Computed values

[PBEsol] HfZrCN (R3m), -2.4% biaxial strain in the (10-10) plane: average DOS within approximately ±0.2 eV of the Fermi level = 0.240 states/eV per atom, avg. Fermi velocity v_F = 8.558 10⁵ m/s, energy difference ΔE with respect to the unstrained lattice = 25.72 meV per atom, average in-plane stress (tensile positive) = -14.66 GPa